* zinc-blende SiC, Ru_Si defect: HSE06 PL FWHM (300 K, electron capture, initial charge +1) 0.36 eV
* rutile GeO2 (space group P42/mnm, no. 136), C_O defect: DD-RSH-CAM (remark: further charges may be stable) emission linewidth at 300 K for hole capture by the -1 charge state 0.68 eV